Simulation summary

formula & symmetry & system & functional & remark & result \\
\hline
Fe7Si & I4/mmm & (100) surface, 9.8 Å film & GGA-PBEsol & - & average DOS within approximately ±0.2 eV of the Fermi level 0.962 states/eV per atom; spin polarization near the Fermi level -0.71 %; largest local magnetic moment (spin contribution) 2.537 μB \\
KTlCl4 (001) surface & I41/a, No. 88 & film thickness 15.1 Å & mBEEF & doubtful: it includes the strain energy of another functional's geometry & γ_surf 0.12 J/m^2 \\
HP2-SiS2 & P21/c & Ni substituting for Si (site 3 of 3), 1 in 12 & HSE & - & calculated largest spacing between adjacent energy levels near the Fermi level 1.757 eV; calculated energy separation between the highest filled and lowest empty states 1.757 eV \\
MgAl2B6 (10-10) surface & P6/mmm, No. 191 & film thickness 18.2 Å & r²SCAN & - & average nearest-neighbor distance 1.937 Å; film thickness t from the outermost nuclear positions 16.83 Å; shortest interatomic distance 1.664 Å \\
Sc2Ni2Si & Immm, No. 71 & - & GGA-PBEsol & - & heat of formation -0.75 eV atom⁻¹ \\
SnPtS2Se2 & Cm & sheet, 4 layers & HISS & - & calculated band gap 0.76 eV \\
Mg4Ag2Au4InHg & P2/m, No. 10 & - & HSE & - & cell volume per atom 18.5 Å³ per atom \\
MoRh2Al (110) surface & P4/mmm, No. 123 & film thickness 4.0 Å & GGA-PBEsol & - & WF 4.77 eV \\
Pb5SSe2Te2 (010) surface & C2/m, No. 12 & film thickness 8.8 Å & WC & - & ionization energy 4.60 eV \\
Nb5WC2N4 & Imm2, No. 44 & Ta_{Nb} (site 1 of 3), 1 out of 10 & GGA-PBEsol & - & ΔE_sub -0.03 eV \\
InGaNb2O8 & P2, No. 3 & - & GGA-PBEsol & - & transverse wave speed cT in a polycrystalline solid 3.348 km/s; Debye temperature from elastic constants 498.2 K \\
Mg7NiO8 & P4/mmm, No. 123 & In_{Mg} (site 3 of 4), 1 out of 28 & r2SCAN+rVV10 & - & calculated largest spacing between adjacent energy levels near the Fermi level 0.936 eV; calculated energy separation between the highest filled and lowest empty states 0.000 eV \\